When CaY2C (No. 194) is calculated with r2SCAN meta-GGA, the net spin moment is 0.11 μ_B/atom. When LuMg2NbN4 (No. 15) is calculated with r2SCAN meta-GGA, the net spin moment is 0.00 μ_B/atom. When Zr2TiGeO8 (No. 121) is calculated with r2SCAN meta-GGA, the net spin moment is 0.00 μ_B/atom. We ran rev-vdW-DF2 on NaNbOBr4 (No. 5) and found that its net spin moment is 0.00 μ_B/atom. When NiFeGaO4 (No. 74) is calculated with DFT (PBE), the net spin moment is 0.43 μ_B/atom. We ran r²SCAN+rVV10 on TlHg4F5 (No. 129) and found that its net spin moment is 0.00 μ_B/atom. We ran r²SCAN+U on Ni2(AsO4)Cl (No. 141) and found that its net spin moment is 0.00 μ_B/atom. We ran r2SCAN meta-GGA on Li4RhOsO6 (No. 12) and found that its net spin moment is 0.00 μ_B/atom. We ran r2SCAN meta-GGA on BeGa2S4 (No. 82) and found that its net spin moment is 0.00 μ_B/atom. When LiAlF4 (I41md) is calculated with r2SCAN meta-GGA, the net spin moment is 0.00 μ_B/atom. When Co5Al3O12 (No. 7) is calculated with r2SCAN meta-GGA, the net spin moment is 0.00 μ_B/atom. When SrIrBe (No. 74) is calculated with r2SCAN meta-GGA, the net spin moment is 0.00 μ_B/atom. When Sc2FeCo3 (No. 166) is calculated with r2SCAN meta-GGA, the net spin moment is 0.84 μ_B/atom. We ran DFT (PBE) on RbCr2Cl5 (No. 123) and found that its net spin moment is 0.00 μ_B/atom. When Mn2WSi (Fm-3m) is calculated with r2SCAN meta-GGA, the net spin moment is 0.00 μ_B/atom. When K2U3O9 (No. 99) is calculated with r²SCAN+U, the net spin moment is 0.00 μ_B/atom. When Mn2RuPt3Zn2 (P4/mmm) is calculated with r2SCAN meta-GGA, the net spin moment is 0.00 μ_B/atom. We ran r2SCAN meta-GGA on LaScNiP2 (No. 186) and found that its net spin moment is 0.00 μ_B/atom. We ran DFT (PBE) on Ba2SiO4 (No. 164) and found that its net spin moment is 0.00 μ_B/atom. When Ti2NiOs (No. 225) is calculated with r2SCAN meta-GGA, the net spin moment is 0.00 μ_B/atom. We ran r2SCAN meta-GGA on ScThN3 (No. 127) and found that its net spin moment is 0.00 μ_B/atom. We ran r²SCAN+U on Li2CrSiO4 (No. 112) and found that its net spin moment is 0.00 μ_B/atom. When CsPbLaF6 (Cmcm) is calculated with DFT (PBE), the net spin moment is 0.00 μ_B/atom. When Zr2TiNi9 (No. 194) is calculated with r2SCAN meta-GGA, the net spin moment is 0.00 μ_B/atom.